First-principles data

formula & symmetry & method & remark & mixing enthalpy with respect to R-3 SrBiO3 and R-3 CaBiO3 [meV/atom] \\
\hline
SrCaBi2O6 & R3 & HSE12 & doubtful: it includes the strain energy of another functional's geometry & 3.978 \\